| compound | space group | case | functional | remark | result |
|---|---|---|---|---|---|
| cubic AlNaCs2F6 | - | (110) facet, 9.1 Å thick film | PBEsol+D3 | - | ionization energy 6.84 eV |
| AuNb4SiC2 | P-6m2, #187 | phosphorus on the carbon site, 1/8 substitution | DFT (PBEsol) | - | density of states within about 0.4 eV of the Fermi level 0.514 states/eV per atom |
| CBTSe | Ama2, #40 | lead on the tin site, 1/4 substitution | r2SCAN meta-GGA | - | lattice constant a 11.13 Å; lattice constant b 11.36 Å; lattice constant c 6.809 Å; mean distance from the doped site to its 4 nearest neighbours 2.692 Å; change in volume per atom 0.711 % |
| MoIr8 | I4/mmm | (100) surface, 16.3 Å film | SG4 | - | density of states within about 0.2 eV of the Fermi level 0.960 states/eV per atom |
| RhRu5 | P-6m2, #187 | (11-20) facet, 6.7 Å thick film | DFT (PBEsol) | - | density of states within about 0.2 eV of the Fermi level 1.375 states/eV per atom |
| Zn3CdMgTe5 | Imm2, #44 | (100) facet, 8.8 Å thick film | HSE06 hybrid DFT | - | theoretical band gap 2.57 eV |
| ordered Ge3.5Si2.5C | R3m, #160 | gallium on the germanium site (site 7 of 7), 1/21 substitution | GFN1-xTB (tight binding) | - | density of states within about 0.4 eV of the Fermi level 0.132 states/eV per atom |
| carbon | Fd-3m, #227 | (111) facet, H-passivated thin film, t = 8.2 Å | SCAN | - | ionization energy 3.78 eV |
| Hg4Cd2Se5S | P1, #1 | - | r2SCAN meta-GGA | - | mean distance from S to its 4 nearest neighbours 2.578 Å |
| ordered CdSe0.5Te0.5 | Pmc21, #26 | arsenic on the selenium site, 1/8 substitution | HSE06 hybrid DFT | - | theoretical widest gap near the Fermi level 1.014 eV; net spin moment of the cell 1 μB; largest spin moment on one atom 0.172 μB |
| RhIn3Na4Se8 | R-3m, #166 | - | HSE06 hybrid DFT | - | energy of mixing from NaRhSe2 and NaInSe2 in the R-3m structure 13.09 meV/atom |
| Cs2HgBr | Cmcm | - | r2SCAN meta-GGA | - | volume 50.9 Å³/atom |
| Zr6CN3 | C2, #5 | - | DFT (PBEsol) | - | volume 14.6 Å³/atom |
| palmierite-type Ba3Nb2O8 | R-3m | Ge substituting for O (2-fold site), 1 in 32 | r2SCAN meta-GGA | - | substitution energy 7.65 eV |
| Hf2O | Pnnm, #58 | - | r2SCAN meta-GGA | - | lattice constant a 5.073 Å; lattice constant b 5.704 Å; lattice constant c 3.160 Å; density 13.55 g/cm³; mean distance to the nearest neighbour 2.262 Å; shortest distance between two atoms 2.262 Å |
| Sc2FePt | Fm-3m | neutral Sc vacancy, 32-atom cell, from the pure elements | HSE06 hybrid DFT | doubtful: it includes the strain energy of another functional's geometry | defect formation energy 4.40 eV |
| Ir4Co3Ru2 | Imm2 | - | r2SCAN meta-GGA | doubtful: it includes the strain energy of another functional's geometry | energy of mixing from Ir4Co5 and Ir4Ru5 in the I4/mmm structure 147.4 meV/atom |
| Fe3W | Pm-3m, #221 | (111) facet, 6.2 Å thick film | DFT (PBEsol) | - | net moment 0.79 μB/atom |
| Cr3Si-type trimolybdenum silicide | - | hafnium on the molybdenum site, 8.33% Hf doping | OFR2 | - | density of states within about 0.4 eV of the Fermi level 0.471 states/eV per atom |
| Mo4Ta3 | R-3m, #166 | (0001) facet, 19.5 Å thick film | vdW-DF-cx | - | density of states within about 0.2 eV of the Fermi level 0.741 states/eV per atom |
| FeNbS5 | P21/m, #11 | isolated sheet, 2-layer | r2SCAN+rVV10 | doubtful: the cell isn't fully relaxed | theoretical band gap 0.00 eV |
| HgPb2S3 | C2/m, #12 | (100) facet, 12.0 Å thick film | HISS+SOC | - | ionization energy 5.34 eV |
| A15 Mo3Sn | Pm-3n | Pt substituting for Mo, 1 in 24 | r2SCAN+D3(BJ)-ATM+SOC | - | substitution energy 0.74 eV |
| Zn4FeZr5 | P4/mmm, #123 | - | HSE06 hybrid DFT | - | theoretical band gap 0.00 eV |
| Rb3BAs2 | C2/c, #15 | (110) facet, 6.5 Å thick film | HSE06 hybrid DFT | - | electron affinity 1.42 eV |
| PdAuIn | R-3m | (11-20) surface, 8.8 Å film | HSEsol+SOC | - | theoretical band gap 0.00 eV |
| Ca2BN2Cl | Pnma | (001) surface, 9.0 Å film | r2SCAN meta-GGA | - | mean distance to the nearest neighbour 1.842 Å; distance between the film's outermost nuclei 7.798 Å; shortest distance between two atoms 1.312 Å |
| TaW4Mo5 | P4/mmm | (101) surface, 6.2 Å film | DFT (PBEsol) | doubtful | density of states within about 0.2 eV of the Fermi level 0.964 states/eV per atom |
| KNa2P | Pmmn | (010) surface, 6.4 Å film | r2SCAN meta-GGA | - | surface energy 0.34 J/m2 |
| MoZrSi4C6 | Pmm2, #25 | - | DFT (PBEsol) | - | density of states within about 0.4 eV of the Fermi level 0.191 states/eV per atom |
| Sr2ZnPBi | P21/m, #11 | - | HSE06 hybrid DFT | - | shortest distance between two atoms 2.277 Å |
| RhMnHf2 | - | film with its surfaces parallel to the (110) planes, around 9 Å in thickness | HSE06 hybrid DFT | - | net moment 0.39 μB/atom |